DFT results

We ran MACE-MPA-0 (machine-learned potential) on rhombohedral Hf₂ZrTi₂N₅ in R3̄m and found that its formation energy is -1.76 eV per atom.

When monoclinic SnPbSiO₆ in P2 is calculated with MACE-MPA-0 (machine-learned potential), the formation energy is -1.62 eV per atom.

We ran r2SCAN meta-GGA on tetragonal CdMgSeTe in P4/mmm (remark: doubtful: it includes the strain energy of another functional's geometry) and found that its formation energy is -0.81 eV per atom.

We ran SCAN on Ga2AlN3 in P63mc (remark: doubtful: it includes the strain energy of another functional's geometry) and found that its formation energy is -0.91 eV per atom.